trigonal AgCu3Al6 (P3m1, #156), Pd at the Cu position (Pd_Cu) (site 1 of 3), 1 out of 12 by HSE06 (remark: doubtful) -> substitution energy E_sub -2.18 eV
tetragonal Ca2PtZn3Ga4 (P-4m2, #115), Sr at the Ca position (Sr_Ca), 1 out of 8 by HSE06 -> substitution energy E_sub -0.02 eV
trigonal Zr3VIn2C2 (P3m1, #156), (11-20) slab, 8.1 Å slab by TASK -> work function 2.69 eV
monoclinic RhAu2Bi4 (C2/m, #12), neutral Au-on-Rh antisite (Au_Rh), simulation box of 28 atoms by HSE06 -> electronic density of states near the Fermi level (within about 0.4 eV) 0.396 states/eV per atom
orthorhombic ScGeSe3 (Cmc21, #36), two-dimensional structure, layer count 1 by r2SCAN (remark: doubtful) -> work function 5.74 eV
tetragonal Sc2NiAl (P4/mmm, #123), (110) slab, 4.5 Å slab by r2SCAN -> ⟨dNN⟩ 2.570 Å, film thickness (nucleus to nucleus) 2.428 Å, smallest interatomic separation 2.472 Å
hexagonal Zr4SiC2P (P-6m2, #187), (11-20) slab, 6.7 Å slab by PBEsol -> surface energy σ 2.15 J m-2
hexagonal Mg6MnGa2 (P-62m, #189) by r2SCAN (remark: not the ground state) -> electronic density of states near the Fermi level (within about 0.2 eV) 0.475 states/eV per atom, spin polarization near EF -28.18 %, maximum local spin moment 4.128 μB
Cd2HgAsI3 (Pm), In substituting for Cd (site 2 of 2), 1 in 8 by HSE06 -> calculated largest energy gap near the Fermi level 1.279 eV, calculated HOMO-LUMO energy gap ΔEHL 0.000 eV
LaRhSi2 (P21/m), (010) surface, 8.2 Å film by PBEsol -> work function 3.75 eV
BaPb4Se5 (Immm) by BEEF-vdW (remark: doubtful) -> reciprocal of the direction-averaged inverse hole effective mass 0.272 mₑ
rhombohedral SrGe2 (R-3m, #166) by PET-OMAD-S (machine-learned potential) (remark: without LO-TO splitting) -> highest Γ-point phonon frequency 237 cm^-1
hexagonal In9Ga3SbSe11 (P-62m, #189), middle pair by r²SCAN+D3(BJ) -> pair interaction energy (negative = attractive) -0.229 eV
Sc3SiC (Pm-3m) by HSE06 -> electronic density of states near the Fermi level (within about 0.4 eV) 0.373 states/eV per atom
CuSbF6 (R-3) by r2SCAN (remark: doubtful) -> spin polarization near EF -28.44 %
Hf4ZrSSe9 (P3m1), neutral Hf vacancy (site 1 of 4), 45-atom cell, from the pure elements by MACE-MPA-0+D3(BJ) (machine-learned potential) -> defect formation energy 7.30 eV